Simulation summary

Crystal & Space group & System & Method & Remark & Result \\
\hline
Fe$_{1-x}$Cr$_{x}$ (x = 0.25) & Im$\bar{3}$m & random solid solution & r2SCAN & One of its two starts of the spins gave no result, and may have been far lower, so its energies are only upper limits & E$_{mix}$ 110.6 meV per atom; regular solution parameter Ω 0.590 eV per shared site; net spin magnetic moment per atom 1.62 Bohr magnetons per atom; D$_{calc}$ 7.65 g/cm³; V/V$_{Vegard}$ − 1 -1.3 % \\
(As$_{x}$Sb$_{1-x}$)$_{2}$Te$_{3}$ (x = 0.7335) & R$\bar{3}$m & random solid solution & r2SCAN+rVV10 & - & E$_{mix}$ 5.1 meV per atom; regular solution parameter Ω 0.065 eV per shared site; D$_{calc}$ 6.18 g/cm³; V/V$_{Vegard}$ − 1 1.5 % \\
Si0.5Ge0.5 & Fd-3m & random alloy & r2SCAN & - & E$_{mix}$ 9.4 meV per atom; regular solution parameter Ω 0.038 eV per shared site; D$_{calc}$ 3.91 g/cm³; V/V$_{Vegard}$ − 1 -0.5 % \\
In$_{x}$Ga$_{1-x}$As (x = 0.244) & F$\bar{4}$3m & random solid solution & r2SCAN+rVV10 & - & E$_{mix}$ 13.9 meV per atom; regular solution parameter Ω 0.151 eV per shared site; D$_{calc}$ 5.43 g/cm³; V/V$_{Vegard}$ − 1 0.0 % \\
Cu2Zn0.75Fe0.25GeSe4 & I-42m & random alloy & r2SCAN & - & E$_{mix}$ -0.2 meV per atom; regular solution parameter Ω -0.010 eV per shared site; D$_{calc}$ 5.53 g/cm³; V/V$_{Vegard}$ − 1 0.0 % \\
Sb$_{1-x}$Bi$_{x}$ (x = 0.5) & R$\bar{3}$m & random solid solution & r2SCAN+rVV10 & - & E$_{mix}$ 4.5 meV per atom; regular solution parameter Ω 0.018 eV per shared site; D$_{calc}$ 8.25 g/cm³; V/V$_{Vegard}$ − 1 0.8 % \\
Ba$_{4}$Nb$_{1.75}$Ta$_{0.25}$O$_{9}$ & P6$_{3}$/m & random solid solution & r2SCAN & - & E$_{mix}$ -0.1 meV per atom; regular solution parameter Ω -0.007 eV per shared site; D$_{calc}$ 5.63 g/cm³; V/V$_{Vegard}$ − 1 0.0 % \\
Cu$_{2}$CdSiSeS$_{3}$ & Pmn2$_{1}$ & random solid solution & r2SCAN & - & E$_{mix}$ 5.7 meV per atom; regular solution parameter Ω 0.061 eV per shared site; D$_{calc}$ 4.62 g/cm³; V/V$_{Vegard}$ − 1 0.0 % \\
Ag$_{x}$Cu$_{1-x}$GaO$_{2}$ (x = 0.233) & R$\bar{3}$m & random solid solution & r2SCAN & - & E$_{mix}$ 10.3 meV per atom; regular solution parameter Ω 0.230 eV per shared site; D$_{calc}$ 6.55 g/cm³; V/V$_{Vegard}$ − 1 0.0 % \\
Ir$_{1-x}$Ag$_{x}$ (x = 0.746) & Fm$\bar{3}$m & random solid solution & r2SCAN & - & E$_{mix}$ 260.4 meV per atom; regular solution parameter Ω 1.375 eV per shared site; D$_{calc}$ 13.08 g/cm³; V/V$_{Vegard}$ − 1 -0.3 % \\
RuAl0.233Hf0.767 & Pm-3m & random alloy & r2SCAN & - & E$_{mix}$ -16.9 meV per atom; regular solution parameter Ω -0.189 eV per shared site; D$_{calc}$ 12.63 g/cm³; V/V$_{Vegard}$ − 1 0.5 % \\
Nb0.222Cr0.778Si2 & P6222 & random alloy & r2SCAN & - & E$_{mix}$ 59.9 meV per atom; regular solution parameter Ω 1.041 eV per shared site; net spin magnetic moment per atom 0.06 Bohr magnetons per atom; D$_{calc}$ 5.27 g/cm³; V/V$_{Vegard}$ − 1 1.0 % \\
Mo(S$_{1-x}$Te$_{x}$)$_{2}$ (x = 0.75) & P6$_{3}$/mmc & random solid solution & r2SCAN+rVV10 & - & E$_{mix}$ 22.5 meV per atom; regular solution parameter Ω 0.180 eV per shared site; D$_{calc}$ 6.97 g/cm³; V/V$_{Vegard}$ − 1 2.1 % \\
In$_{x}$Sc$_{1-x}$TaO$_{4}$ (x = 0.5) & P2/c & random solid solution & r2SCAN & - & E$_{mix}$ 2.5 meV per atom; regular solution parameter Ω 0.061 eV per shared site; D$_{calc}$ 7.57 g/cm³; V/V$_{Vegard}$ − 1 0.0 % \\
Gd0.5La1.5CuO4 & I4/mmm & random alloy & r2SCAN & - & E$_{mix}$ 5.8 meV per atom; regular solution parameter Ω 0.107 eV per shared site; net spin magnetic moment per atom 0.00 Bohr magnetons per atom; D$_{calc}$ 7.04 g/cm³; V/V$_{Vegard}$ − 1 0.1 % \\
Fe$_{x}$Cd$_{1-x}$Pt (x = 0.25) & P4/mmm & random solid solution & r2SCAN & - & E$_{mix}$ 48.6 meV per atom; regular solution parameter Ω 0.518 eV per shared site; net spin magnetic moment per atom 0.48 Bohr magnetons per atom; D$_{calc}$ 14.91 g/cm³; V/V$_{Vegard}$ − 1 0.8 % \\
NiTi0.5Mn0.5O3 & R-3 & random alloy & r2SCAN+U & - & E$_{mix}$ 12.0 meV per atom; regular solution parameter Ω 0.241 eV per shared site; net spin magnetic moment per atom 0.10 Bohr magnetons per atom; D$_{calc}$ 5.36 g/cm³; V/V$_{Vegard}$ − 1 0.0 % \\
CuAl0.25Ga0.75Se2 & I-42d & random alloy & r2SCAN & - & E$_{mix}$ 0.5 meV per atom; regular solution parameter Ω 0.012 eV per shared site; D$_{calc}$ 5.35 g/cm³; V/V$_{Vegard}$ − 1 0.0 % \\
ScGe0.233Ga0.767 & Cmcm & random alloy & r2SCAN & - & E$_{mix}$ -11.5 meV per atom; regular solution parameter Ω -0.128 eV per shared site; net spin magnetic moment per atom 0.00 Bohr magnetons per atom; D$_{calc}$ 4.86 g/cm³; V/V$_{Vegard}$ − 1 -0.1 % \\
SrW0.5Cr0.5O4 & I41/a & random alloy & r2SCAN & - & E$_{mix}$ 5.8 meV per atom; regular solution parameter Ω 0.138 eV per shared site; D$_{calc}$ 5.21 g/cm³; V/V$_{Vegard}$ − 1 0.4 % \\
Rh$_{x}$Hf$_{1-x}$Sn (x = 0.5) & P2$_{1}$3 & random solid solution & r2SCAN & The cell didn't keep the structure that is given, since its atoms moved up to 1.2 Å from their sites and it was strained by 5%, so its values are those of a distorted form & E$_{mix}$ 34.0 meV per atom; regular solution parameter Ω 0.272 eV per shared site; D$_{calc}$ 10.48 g/cm³; V/V$_{Vegard}$ − 1 4.9 % \\
Zr5Ge2.25Ir0.75 & P63/mcm & random alloy & r2SCAN & - & E$_{mix}$ 48.5 meV per atom; regular solution parameter Ω 0.690 eV per shared site; D$_{calc}$ 7.96 g/cm³; V/V$_{Vegard}$ − 1 0.9 % \\
Cu$_{2}$Zn$_{0.5}$Mg$_{0.5}$SiSe$_{4}$ & Pmn2$_{1}$ & random solid solution & r2SCAN & - & E$_{mix}$ 1.5 meV per atom; regular solution parameter Ω 0.048 eV per shared site; D$_{calc}$ 4.97 g/cm³; V/V$_{Vegard}$ − 1 0.0 % \\
(Cu$_{x}$P$_{1-x}$)$_{2}$O (x = 0.875) & Pn$\bar{3}$m & random solid solution & r2SCAN & The cell didn't keep the structure that is given, since its atoms moved up to 1.4 Å from their sites, so its values are those of a distorted form & E$_{mix}$ -63.5 meV per atom; regular solution parameter Ω -0.871 eV per shared site; D$_{calc}$ 5.89 g/cm³; V/V$_{Vegard}$ − 1 -1.7 % \\
SnSe0.1Te0.9 & Pnma & random alloy & r2SCAN+rVV10 & - & E$_{mix}$ 3.7 meV per atom; regular solution parameter Ω 0.083 eV per shared site; D$_{calc}$ 6.31 g/cm³; V/V$_{Vegard}$ − 1 0.3 % \\
Al$_{x}$Mo$_{1-x}$P (x = 0.938) & F$\bar{4}$3m & random solid solution & r2SCAN & - & E$_{mix}$ 36.3 meV per atom; regular solution parameter Ω 1.237 eV per shared site; D$_{calc}$ 2.51 g/cm³; V/V$_{Vegard}$ − 1 0.4 % \\
Pt(Se$_{1-x}$S$_{x}$)$_{2}$ (x = 0.757) & P$\bar{3}$m1 & random solid solution & r2SCAN+rVV10 & - & E$_{mix}$ 6.0 meV per atom; regular solution parameter Ω 0.049 eV per shared site; D$_{calc}$ 8.04 g/cm³; V/V$_{Vegard}$ − 1 0.8 % \\
Mg$_{x}$Zn$_{1-x}$Te (x = 0.111) & F$\bar{4}$3m & random solid solution & r2SCAN+rVV10 & - & E$_{mix}$ 7.0 meV per atom; regular solution parameter Ω 0.141 eV per shared site; D$_{calc}$ 5.46 g/cm³; V/V$_{Vegard}$ − 1 0.0 % \\
Cu2ZnSi0.917Ge0.083Te4 & I-42m & random alloy & r2SCAN+rVV10 & - & E$_{mix}$ 0.1 meV per atom; regular solution parameter Ω 0.011 eV per shared site; D$_{calc}$ 5.81 g/cm³; V/V$_{Vegard}$ − 1 0.0 % \\
Gd$_{2}$Si$_{0.125}$Ge$_{0.875}$O$_{5}$ & P2$_{1}$/c & random solid solution & r2SCAN & - & E$_{mix}$ 1.8 meV per atom; regular solution parameter Ω 0.134 eV per shared site; net spin magnetic moment per atom 0.00 Bohr magnetons per atom; D$_{calc}$ 7.06 g/cm³; V/V$_{Vegard}$ − 1 0.0 % \\
RhAl0.25Mn0.75 & Pm-3m & random alloy & r2SCAN & - & E$_{mix}$ -17.1 meV per atom; regular solution parameter Ω -0.183 eV per shared site; D$_{calc}$ 9.08 g/cm³; V/V$_{Vegard}$ − 1 0.1 % \\
Ni$_{x}$Mn$_{1-x}$TiO$_{3}$ (x = 0.5) & R$\bar{3}$ & random solid solution & r2SCAN+U & - & E$_{mix}$ 6.4 meV per atom; regular solution parameter Ω 0.128 eV per shared site; net spin magnetic moment per atom 0.00 Bohr magnetons per atom; D$_{calc}$ 4.82 g/cm³; V/V$_{Vegard}$ − 1 0.0 % \\